Computed values

isolated system of one neutral fluorine atom and one neutral magnesium atom, lowest-lying state found, measured from the free-atom dissociation limit by scalar-relativistic LDA (remark: not checked against measurements) → interaction energy (0.9 Å apart) 43.94 eV, interaction energy (1 Å apart) 24.64 eV, interaction energy (1.1 Å apart) 11.94 eV, interaction energy (1.2 Å apart) 4.202 eV, interaction energy (1.3 Å apart) -0.365 eV, interaction energy (1.4 Å apart) -2.979 eV
the aqueous cleavage of the Si-N bond of Si(NH2)3-NH2 (a cluster model of silicon nitride) by water (helped by NH3), 3 further explicit waters, etchant at 1 mol/L, associative path by PBE0-D3(BJ)/SMD//B3LYP-D4 (remark: this method missed its lab check; ωB97M-V's Si-N barriers are far below those from measured etch rates) → Gibbs energy barrier at 25 °C (largest rise from the reactants or any minimum reached first) 57.8 kJ/mol, log10 of the Eyring rate per bond in s⁻¹ (25 °C, 1 mol/L of etchant) 2.7
TiCl₃(O₂CH)⁻(g) → TiCl₃(g) + O₂CH⁻(g) by ωB97M-V//ωB97X-D3(BJ) (remark: not checked against measurements) → dissociation energy at 0 K 3.40 eV
H₃O⁺-assisted cleavage of the Si–N bond of Si(NH₂)₃-NHSi(NH₂)₃ (a Si3N4 model cluster) by HF in water, 3 more waters included explicitly, 1 mol dm⁻³ etchant with its components already associated, proceeds associatively by ωB97M-V/SMD//B3LYP-D4 (remark: this method missed its lab check; the change with temperature is unreliable; probably overstates the barrier, as another protonated group would leave first; ωB97M-V's Si-N barriers are far below those from measured etch rates) → Gibbs energy barrier at 80 °C (largest rise from the reactants or any minimum reached first) 51.1 kJ/mol, log10 of the Eyring rate per bond in s⁻¹ (80 °C, 1 mol/L of preassociated etchant) 5.3
In-Ga-Zn oxide (amorphous, 1:1:2 metal atomic ratio), O atom (neighbours Ga at 1.83 Å (which has 3 O), Zn at 1.94 Å (4 O), Zn at 1.97 Å (4 O); 2.73 Å from the defect) at an O vacancy (charge +1; the missing O was bonded to 1 In, 1 Ga and 2 Zn; nearest metals Zn at 1.8 Å, Ga at 1.9 Å, In at 2.2 Å, Zn at 2.4 Å and In at 3.4 Å) by r2SCAN (remark: not checked against measurements; a learned potential made the glass; it may ionize in a larger cell; this form is never the stable one in HSE06) → isotropic ¹⁷O hyperfine coupling -49.3 MHz, principal ¹⁷O hyperfine value (smallest in size) -37.8 MHz, principal ¹⁷O hyperfine value (middle in size) -38.0 MHz, principal ¹⁷O hyperfine value (largest in size) -72.2 MHz
interstitial oxygen in amorphous indium gallium zinc oxide (In:Ga:Zn = 3:1:2), at a site where it rests at charge 0 as a peroxide ion, with O bonded to Ga at 1.86 Å, In at 2.27 Å, and O bonded to Zn at 2.02 Å, In at 2.32 Å, Fermi level at the conduction band minimum, against ½O2 by HSE06 (remark: a learned potential made the glass; not checked against measurements, and a related check on crystals missed; one site in one model) → formation energy (charge 0) 0.72 eV, formation energy (charge -2) -0.26 eV
substitutional nitrogen impurity (N_O) in amorphous In-Ga-Zn-O of composition In:Ga:Zn = 5:1:3, Fermi level at Ec, reference states 1/2 N₂ and 1/2 O₂, first shell of the O site before defect formation: Ga 1.92 Å, Zn 2.14 Å, In 2.26 Å, In 2.28 Å by r2SCAN (remark: a learned potential made the glass; not checked against measurements, and a related check on crystals missed; a single hole may be bound too weakly; one site in one model) → formation energy (charge 0) 4.68 eV
CHOH on the Si-terminated IrSi(011) surface (axes b < a < c) by r2SCAN+rVV10//rev-vdW-DF2 (remark: the same calculation in rev-vdW-DF2 missed its lab check) → formation energy (against CH4(g), H2O(g) and H2(g)) 1.42 eV
the gas-phase dissociative ionization e⁻ + 1-C4H8 → CH3CH2CHCH⁺ (rearranged) + H + 2 e⁻, parent molecule: 1-butene by CCSD(T)//ωB97X-D3(BJ) → thermochemical threshold energy at 0 K 11.96 eV
aqueous [In(C2H3N3)(OH)(H2O)4]²⁺, octahedral, singlet, ligand bound by 1 ring N, protonated at ring N; ligand, in any protonation state: 1,2,4-triazole by B3LYP-D4/C-PCM with 12 explicit outer waters → mean bond length from In to the ligand's ring N 2.235 Å, mean bond length from In to hydroxide 2.093 Å, mean bond length from In to water 2.240 Å, number of hydrogen bonds donated to the outer waters 9, number of hydrogen bonds accepted from the outer waters 3
wurtzite Al0.75Sc0.25N with La on 8.33% of the cation sites, (0001) film at -1% biaxial strain, one quasi-random Al32Sc12La4N48 cell, lowest unconstrained path found for polarization reversal in 48 formula units by r2SCAN+rVV10 → volume per cation site (at the transition state) 23.95 Å³, c/a ratio (at the transition state) 1.598, calculated band gap (at the transition state) 2.98 eV
gas-phase reaction MoO2Br2 + Si(NH2)4 → MoO(OSi(NH2)3)(NH2)Br2, second reactant: a molecular model of an amino group; surface modeled: silicon nitride by r2SCAN-D4//ωB97X-D3(BJ) (ωB97X-V for some structures) (remark: not checked against measurements; the new group bends back onto the metal, which a surface may not allow) → reaction enthalpy at 298 K -64.1 kJ/mol